DFT results

r2SCAN+D4 gives a neutral barium interstitial in EuGe2-type barium disilicide (in the silicon-rich limit, using a cell of 54 atoms) (remark: doubtful: it includes the strain energy of another functional's geometry) a formation energy of 5.31 eV.

GGA-PBEsol predicts that ordered Sc$_{0.6}$Ga$_{0.2}$Al$_{0.2}$N in No. 107 (remark: doubtful: the gap is so narrow that the bands may be inverted) has an average electron effective mass of 0.21 mₑ.

r2SCAN+D3(BJ) gives a neutral missing sulfur atom in ordered W$_{0.5}$Mo$_{0.5}$STe in No. 187 (24-atom supercell, referenced to the pure elements) (remark: doubtful: it includes the strain energy of another functional's geometry) a formation energy of 4.09 eV.

HSE06@PBE predicts that ordered Pb$_2$Hf$_{0.5}$Zr$_{0.5}$SnO$_6$ in No. 38 has a computed VBM–CBM gap of 3.45 eV.

r²SCAN gives antimony on the tin site in NaSnN in No. 186 (1-in-8 replacement) a unit-cell parameter a of 3.333 angstrom, a c of 10.88 angstrom, an average nearest-neighbor distance at the 3-coordinate dopant site of 2.154 angstrom and a volume change per atom of 0.169 %.

GGA-PBEsol gives Zn substituting for Ga in GaAl3N4 in P3m1 (1 in 4) a unit-cell parameter a of 3.124 angstrom, a c of 10.14 angstrom, an average nearest-neighbor distance at the 4-coordinate dopant site of 1.988 angstrom and a volume change per atom of 0.219 %.

PW91 gives the (11-20) surface of rhombohedral Sb in R-3m (8.8 Å film) (remark: doubtful) a DOS within ~0.2 eV of E$_F$ of 0.180 states/eV per atom.

HSE predicts that platinum on the lithium site in RbLiSe in No. 129 (1-in-8 replacement) has a computed HOMO-LUMO energy gap ΔE$_{HL}$ of 1.162 eV, a net spin magnetic moment per cell of 1 Bohr magnetons and a highest spin magnetic moment among all atomic sites of 0.595 Bohr magnetons.